Calculated properties

r2SCAN predicts that Mg7Pd2Ga2 (C2/m) has a theoretical band gap of 0.0 eV.
r2SCAN gives Ta2WBe2 (P4/mbm) a theoretical band gap of 0.0 eV.
r2SCAN predicts that Ni2Ir (Cmcm) has a theoretical band gap of 0.0 eV.
r2SCAN predicts that Ca5ZnO6 (P4/mmm) has a theoretical band gap of 3.2 eV.
HSE06 gives Li3LaBi2 (P-3m1) a theoretical band gap of 0.3 eV.
HSE06 predicts that CrTeCl (Pmmn) has a theoretical band gap of 0.0 eV.
r2SCAN+rVV10 gives Co(C5H3ON4)(N3)·H2O (P21/c) a theoretical band gap of 1.5 eV.
r2SCAN+rVV10 gives MgZn4Te5 (I-4) a theoretical band gap of 2.1 eV.
r2SCAN+U+rVV10 predicts that NiMn3O8 (R-3m) has a theoretical band gap of 1.3 eV.
PBEsol gives ZrCu4Ag (F-43m) a theoretical band gap of 0.0 eV.
HSE06 predicts that Ca3TiV12O32 (C2/m) has a theoretical band gap of 1.6 eV.
PBEsol gives CoPSe (Pbca) a theoretical band gap of 0.6 eV.
an optimally tuned hybrid with spin-orbit coupling gives SrGeO2 (Pmmn) a theoretical band gap of 3.8 eV.
B3LYP predicts that TiSi15S32 (I-4) has a theoretical band gap of 3.3 eV.
HSEsol gives MgCdSeS (P3m1) a theoretical band gap of 2.4 eV.
HSE06 gives Gd4SiI5 (C2/m) a theoretical band gap of 0.0 eV.